Simulation summary

formula; symmetry; system; functional; remark; result
zinc-blende ZnSe; F-43m, #216; Pt at the Zn position; DD-RSH-CAM; "spin-orbit coupling matters here, and is left out; less sure for a partly filled d or f shell"; "charge-state transition level (+1/0) referenced to the VBM 0.75 eV; charge-state transition level (+1/0) under the CBM 2.33 eV; charge-state transition level (0/-1) referenced to the VBM 1.95 eV; charge-state transition level (0/-1) under the CBM 1.13 eV; charge-state transition level (-1/-2) referenced to the VBM 2.74 eV; charge-state transition level (-1/-2) under the CBM 0.34 eV"
substitutional CO on the Se site in freestanding single-layer 1T-PtSe2; -; -; r²SCAN+rVV10 + spin-orbit coupling; "an unsure charge correction; such values missed their lab check"; "charge-state transition level (+2/+1) referenced to the VBM -0.91 eV; charge-state transition level (+2/+1) under the CBM 2.31 eV; vacuum-aligned ε(+2/+1) -6.66 eV"
B1 lead monoselenide; -; Pt at the Pb position; r²SCAN+rVV10 with HSE06 band edges; "spin-orbit coupling matters here, and is left out; less sure for a partly filled d or f shell; a charge may not be stable; a lower state may be missing; this method missed its lab check"; "charge-state transition level (+2/0) referenced to the VBM 0.20 eV; charge-state transition level (+2/0) under the CBM 0.52 eV"
molybdenum interstitial in amorphous Hf2Si2O5N2; -; mean over cells' lowest sites; HSE06 on r²SCAN geometries; "not checked against measurements; a learned potential made the glass"; "charge-state transition level (+5/+4) referenced to the VBM 0.58 eV; charge-state transition level (+4/+3) referenced to the VBM 1.05 eV; charge-state transition level (+3/+2) referenced to the VBM 2.09 eV; charge-state transition level (+2/0) referenced to the VBM 2.94 eV"
intralayer Fe interstitial in free-standing monolayer InSe; -; -; r²SCAN+rVV10 + spin-orbit coupling; "its charges may be different centres; such values missed their lab check"; "charge-state transition level (+2/+1) referenced to the VBM -0.36 eV; charge-state transition level (+2/+1) under the CBM 2.41 eV; vacuum-aligned ε(+2/+1) -6.60 eV"
disilicon dinitride oxide; Cmc2_1, #36; Al at the Si position complexed with an O-on-N antisite defect, in its lowest form at each charge; hybrid DFT (HSE06); not checked against measurements; "charge-state transition level (+1/0) referenced to the VBM 0.04 eV; shift per unit pressure of the (+1/0) defect level measured from the valence band edge, ET − EV 9 meV/GPa; d[EC − ε(+1/0)]/dP 49 meV/GPa"
2H-aluminium nitride; -; Ge at the Al position complexed with Li at the Al position, in its lowest form at each charge; hybrid DFT (HSE06); "the spin is unsure; its two charges lie on unlike sites or axes; not checked against measurements"; "charge-state transition level (+1/0) referenced to the VBM 0.64 eV; shift per unit pressure of the (+1/0) defect level measured from the valence band edge, ET − EV -8 meV/GPa; d[EC − ε(+1/0)]/dP 51 meV/GPa"
cubic gallium monoarsenide; -; Se at the As position complexed with interstitial H, net spin 0 μB at charge +2 and 1 μB at charge +1, in a metastable form at charge +1; DD-r²SCAN; "one charge is never the lowest (negative U); the pair isn't bound at some charges"; "charge-state transition level (+2/+1) referenced to the VBM 0.91 eV; charge-state transition level (+2/+1) under the CBM 0.44 eV"
CuAu-I ordered InGaAs2; P-4m2, #115; Ta at the Ga position, net spin 0 μB at charge +2 and 1 μB at charge +1; DD-r²SCAN; -; "charge-state transition level (+2/+1) referenced to the VBM 0.13 eV; charge-state transition level (+2/+1) under the CBM 0.52 eV"
α-quartz silicon(IV) oxide; P3_221, #154; interstitial F, net spin 0 μB at charge +1 and 1 μB at charge 0, in a metastable form at charge 0; hybrid DFT (HSE06); the same atoms are lower as another defect; "charge-state transition level (+1/0) referenced to the VBM 1.13 eV; charge-state transition level (+1/0) under the CBM 6.70 eV"
zinc-blende InP; F-43m; interstitial In, in its lowest form at each charge; hybrid DFT (HSE06); -; "charge-state transition level (+3/+2) referenced to the VBM 0.60 eV; shift per unit pressure of the (+3/+2) defect level measured from the valence band edge, ET − EV -13 meV/GPa; d[EC − ε(+3/+2)]/dP 101 meV/GPa"
zinc-blende SiGe; F-43m; Ag on Si's site, an ordered alloy, net spin 2 μB at charge -1 and 1 μB at charge -2; HISS; "the spin is unsure; this method missed its lab check"; "charge-state transition level (-1/-2) referenced to the VBM 1.07 eV; charge-state transition level (-1/-2) under the CBM 0.28 eV"
rhombohedral Bi2Se3; R-3m; interstitial Na; r²SCAN+rVV10 with HSE06 band edges + a hydrogenic model with r²SCAN's band mass; "a lower state may be missing; spin-orbit coupling matters here, and is left out; this method missed its lab check"; "charge-state transition level (+1/0) referenced to the VBM 0.81 eV; charge-state transition level (+1/0) under the CBM 0.00 eV"
cubic lanthanum sesquioxide; Ia-3, #206; Ca at the La position, on the 24d site with 6 O neighbours at a mean 2.45 Å; DD-RSH-CAM; "r2SCAN misplaces the host's 4f levels; the host's gap may be too wide; this method missed its lab check"; "charge-state transition level (+2/+1) referenced to the VBM 1.39 eV; charge-state transition level (+2/+1) under the CBM 4.83 eV; charge-state transition level (+1/-1) referenced to the VBM 2.00 eV; charge-state transition level (+1/-1) under the CBM 4.21 eV"
hafnium zirconate; Cmmm, #65; interstitial Ar; hybrid DFT (HSE06); "the carriers may be the host's own; a lower state may be missing; the guest may have taken a host atom's site; the host's gap may be too narrow; this method missed its lab check"; "charge-state transition level (+2/0) referenced to the VBM 1.81 eV; charge-state transition level (+2/0) under the CBM 3.55 eV"
cuprite (red copper oxide); -; Ir at the Cu position; G0W0@r²SCAN + r²SCAN relaxation energies; "spin-orbit coupling matters here, and is left out; less sure for a partly filled d or f shell; a charge may not be stable; not converged with the cell's size; not checked against measurements"; charge-state transition level (-1/-2) referenced to the VBM 1.70 eV
InAl7N8; Cm, #8; Sc at the Al position, an ordered alloy, on the 2a site with 4 N neighbours at a mean 1.91 Å; DD-RSH-CAM; less sure for a partly filled d or f shell; "charge-state transition level (+1/0) referenced to the VBM 0.39 eV; charge-state transition level (+1/0) under the CBM 4.83 eV"
4H-carborundum; -; Cl at the C position complexed with Ti at the Si position, in its lowest form at each charge; DD-r²SCAN; not checked against measurements; "charge-state transition level (+3/+2) referenced to the VBM 1.76 eV; shift per unit pressure of the (+3/+2) defect level measured from the valence band edge, ET − EV 6 meV/GPa; d[EC − ε(+3/+2)]/dP -3 meV/GPa"
corundum (aluminum(III) oxide); -; interstitial Fe, net spin 2 μB at charge +2 and 3 μB at charge +1, in a metastable form at charge +2; HISS; "a lower electronic state was found; this method missed its lab check"; "charge-state transition level (+2/+1) referenced to the VBM 4.77 eV; charge-state transition level (+2/+1) under the CBM 4.68 eV"
monoclinic hafnium(IV) oxide; P2_1/c, #14; Nb at the Hf position, in its lowest form at each charge; DFT (r2SCAN); not checked against measurements; "charge-state transition level (+1/0) referenced to the VBM 3.14 eV; shift per unit pressure of the (+1/0) defect level measured from the valence band edge, ET − EV 19 meV/GPa; d[EC − ε(+1/0)]/dP -14 meV/GPa"
substitutional Ge on the S site in freestanding 1T-HfS2 monolayer; -; -; rev-vdW-DF2; such values missed their lab check; "charge-state transition level (+2/0) referenced to the VBM 0.96 eV; charge-state transition level (+2/0) under the CBM 0.26 eV; vacuum-aligned ε(+2/0) -5.56 eV"
wurtzite cadmium monosulfide; -; K at the Cd position; DD-RSH-CAM; this method missed its lab check; "charge-state transition level (+2/+1) referenced to the VBM 0.30 eV; charge-state transition level (+2/+1) under the CBM 2.51 eV; charge-state transition level (+1/-1) referenced to the VBM 0.83 eV; charge-state transition level (+1/-1) under the CBM 1.98 eV"
zirconium(IV) silicate; I4_1/amd, #141; La at the Zr position complexed with P at the Si position, in its lowest form at each charge; DFT (r2SCAN); "its two charges lie on unlike sites or axes; not checked against measurements"; "charge-state transition level (0/-2) referenced to the VBM 4.98 eV; shift per unit pressure of the (0/-2) defect level measured from the valence band edge, ET − EV 23 meV/GPa; d[EC − ε(0/-2)]/dP 5 meV/GPa"
galena (lead monosulfide); Fm-3m, #225; Bi at the S position; r²SCAN+rVV10 with HSE06 band edges + a hydrogenic model with r²SCAN's band mass; "spin-orbit coupling matters here, and is left out; this method missed its lab check"; "charge-state transition level (0/-1) referenced to the VBM 0.00 eV; charge-state transition level (0/-1) under the CBM 0.80 eV"